## In2HfSiO7 (space group Cm), (010) surface, 4.4 Å film
HISS results
theoretical band gap: 4.47 eV

## Ba3Au (space group R-3m), (11-20) surface, 9.2 Å film
DFT-HSE06 results
theoretical band gap: 0.00 eV

## Ta3MoGa2C2 (space group P3m1, No. 156)
DFT-HSE06 results
theoretical band gap: 0.00 eV

## PtAg3 (space group Pm-3m, No. 221), (311) surface, 6.0 Å film
HSE03 results
theoretical band gap: 0.00 eV

## TiTaNb2C3 (space group R3m, No. 160), (11-20) surface, 7.8 Å film
HSE03 results
theoretical band gap: 0.00 eV

## RbLiSnCl6 (space group P312), (11-20) surface, 13.0 Å film
HSE12 results
theoretical band gap: 3.34 eV

## Co6Zn2C (space group P4/mmm, No. 123)
DFT-r2SCAN results
theoretical band gap: 0.00 eV

## Sr3Ti2O6 (space group I4/mmm), (101) surface, 3.8 Å film
DFT-HSE06 results
theoretical band gap: 0.00 eV

## Hf2NiGeSi, thin (010)-oriented layer, about 8 Å thick (on the ordered crystal's own axes)
DFT-HSE06 results
theoretical band gap: 0.00 eV

## K2MnI5 (space group I4mm, No. 107), (100) surface, 12.5 Å film
DFT-r2SCAN results
theoretical band gap: 0.47 eV

## Sc2InN3 (space group Pmmn, No. 59), (001) surface, 9.6 Å film
HSE12 results
theoretical band gap: 0.87 eV

## VAu8 (space group I4/mmm, No. 139), (001) surface, 4.0 Å film
HSE12s results
remark: not the ground state
theoretical band gap: 0.00 eV